First-principles data

We ran r2SCAN+rVV10 on initially bare Rh(111), after adsorbing 4.0 F per nm² (0.75 nm² cell) (remark: r2SCAN+rVV10's magnetism here may be an artefact) and found that its broken back-bond count per simulation cell is 0.
When a restructured α-cristobalite-phase SiO$_2$(101) with NH$_2$ present, following replacement of 2.5 NH$_2$ per square nanometre by F (surface unit cell of 1.63 nm²) is calculated with r2SCAN+rVV10 (remark: the surface is metastable, as it has a lower form), the broken back-bond count per simulation cell is 0.
When β-Si$_3$N$_4$(0001) with 6.0 OH and 6.0 NH per nm², after replacing 6.0 OH per nm² by Br (surface unit cell of 1.50 nm²) is calculated with r2SCAN+rVV10 (remark: the starting surface has a lower form), the broken back-bond count per simulation cell is 0.
We ran r2SCAN+rVV10 on O-covered buckled-dimer Si$_{0.5}$Ge$_{0.5}$(100)-p(2×2) (6.5 O per nm², starting from the bare surface) (surface unit cell of 1.23 nm²) (remark: a rebuilt layer, which a real surface needn't reach; one random arrangement of the alloy) and found that its broken back-bond count per simulation cell is 16.
We ran r2SCAN+rVV10 on Br/InP(110) with 4.1 Br atoms nm⁻² adsorbed on the originally clean surface (surface unit cell of 1.47 nm²) (remark: a rebuilt layer, which a real surface needn't reach) and found that its broken back-bond count per simulation cell is 3.
When O/GaAs(110) with 0.7 O atoms nm⁻² adsorbed on the originally clean surface (surface unit cell of 1.35 nm²) is calculated with r2SCAN+rVV10 (remark: a rebuilt layer, which a real surface needn't reach), the broken back-bond count per simulation cell is 1.
When hydroxylated α-Al2O3(1-102), with 4.1 terminal OH and 4.1 bridging OH per nm², after replacing 8.2 OH per nm² by F (surface unit cell of 1.22 nm²) is calculated with r2SCAN+rVV10 (remark: a rebuilt layer, which a real surface needn't reach; the starting surface has a lower form), the broken back-bond count per simulation cell is 7.
We ran r2SCAN+rVV10 on initially clean rutile GeO$_2$(110) with 0.9 adsorbed HBr molecules per nm² (surface unit cell of 1.07 nm²) (remark: sensitive to the slab's thickness) and found that its broken back-bond count per simulation cell is 0.
We ran r2SCAN+rVV10 on AlN(10$\bar{1}$0) with Al–F and N–H capping, one per top atom, after 2.2 N per nm² have each given way to 3 F (surface unit cell of 0.93 nm²) (remark: a rebuilt layer, which a real surface needn't reach) and found that its broken back-bond count per simulation cell is 2.